{"compound": "non-crystalline InGaZnO₄", "system": "Zn atom (neighbours O at 1.84, 1.90 and 1.94 Å; nearest metal Ga at 2.76 Å; 2.76 Å from the defect) at an O vacancy (charge +2; the missing O was bonded to 1 Ga and 2 Zn; nearest metals Zn at 2.6 Å, Zn at 2.8 Å, Zn at 2.9 Å, Ga at 2.9 Å and Ga at 3.5 Å)", "method": "LAK on r2SCAN geometries", "remark": "such values missed their lab check; a learned potential made the glass", "quadrupole coupling C_Q of ⁶⁷Zn [MHz]": 52.7, "field-gradient asymmetry η": 0.48}